Crystal & Space group & System & Theory & Remark & Result \\
\hline
CuBaTeF & P4/nmm & (102) surface plane, CuF-terminated, with BaTe beneath, from the bulk band edges & HSE & - & ionization energy 4.12 eV \\
Hf$_{2}$ON$_{2}$ & P1 & V$_{O}$ defect, 1a (0.56, 0.03, 0.78) & DD-RSH-CAM & further charges may be stable & transition level above valence band (+2/+1) 1.94 eV; transition level below conduction band (+2/+1) 1.60 eV; transition level above valence band (+1/0) 2.39 eV; transition level below conduction band (+1/0) 1.15 eV \\
K2NiF4-type dicalcium silicate & - & P$_{Si}$ defect, under the most favorable growth conditions for the defect & r²SCAN with HSE06 band edges & further charges may be stable & formation energy with Fermi level in mid gap 2.04 eV \\
PtNiF$_{6}$ & R-3 & (01-12) surface plane, terminated by half a plane of F, with 2 F and NiPt beneath & r²SCAN+U & - & filled surface states above valence top 0.24 eV; empty surface states below conduction bottom 0.12 eV; tensile surface stress averaged over directions 0.5 N/m \\